Calculated properties

As3Bi2PSn8 [Pm, monoclinic]
functional: HSE06
remark: doubtful: it includes the strain energy of another functional's geometry
energy relative to the composition-weighted average of Sn4BiP2 and Sn4BiAs2 in their R-3m forms: 0.227 meV/atom